Calculated properties

Formula, Space group, System, Functional, Remark, CBM depth below vacuum [eV]
InPbClI2, -, two-dimensional crystal, PBEsol, -, 3.47
palladium silver oxide (PdAgO2), C2/m, "(100) slab, 17.2 Å slab", r²SCAN, -, 3.94
MgMn2F6, R-3, "(0001) surface, 10.1 Å film", HSE06, -, 2.71
sodium lanthanum chloride (Na3LaCl6), R-3, "(11-20) slab, 14.0 Å slab", r2SCAN+D3(BJ), -, 2.99
cesium copper gold chloride (Cs2CuAuCl6), I4/mmm, "(100) slab, 3.6 Å slab", HSE06, -, 4.57
matlockite-type BaFI, P4/nmm, "(100) surface, 9.2 Å film", BLYP, -, 1.33
RbGaP, C2/m, "(010) surface, 4.0 Å film", N12-SX, -, 1.09
Cs2In2As2S, -, "(110) slab, roughly 12 angstroms thick, using the ordered phase's crystallographic axes", r²SCAN, -, 2.11
ordered Sn0.75Ge0.25SSe, -, two-dimensional crystal, PBEsol, -, 5.44
Ag2AlBO4, I-4, "(100) surface, 7.2 Å film", HSE06, -, 3.61
MgPb3S3Se, Cm, "(010) surface, 6.1 Å film", TASK, -, 3.13
ordered ReS1.5Se0.5, P-1, "two-dimensional crystal, 2-layer-thick film", TASK, -, 4.41
RbMgAgTe2, I-4m2, "(100) surface, 11.2 Å film", LDA, -, 3.44
ordered Mg0.5Zn0.5S (100), Pmn21, 11.7 Å slab, HSE06, -, 2.90
Rb2MoO2S2 (001), C2/c, 8.4 Å slab, MGGAC, -, 3.12
Sb2SSeTe, -, "neutral S vacancy (site 1 of 2) in a sheet, 20-atom cell", PBEsol, -, 4.36
Li2BaCaP2, P-3m1, "(11-20) surface, 8.8 Å film", sX-LDA, -, 2.29
gold thallium bromide (AuTlBr4), C2/m, "two-dimensional crystal, 1L", SG4, -, 5.35
BeTlSbCl6, P3, "sheet, 2 layers", HSE12s, doubtful, 1.51
ordered GeSe0.75Te0.25, P21/m, "two-dimensional crystal, 2-layer-thick film", r²SCAN, -, 3.54
ordered In0.5Ga0.5AlO3 (100), C2/c, 8.0 Å slab, LDA, -, 5.52
lisiguangite (CuPtBiS3), -, "(001) slab, 12.5 Å slab", HISS, -, 4.04
magnesium zinc phosphide (MgZn2P2), P-3m1, "(11-20) slab, 9.8 Å slab", HISS, -, 3.60
In4AlP2As3, Cm, "(010) surface, 6.3 Å film", r²SCAN, -, 4.51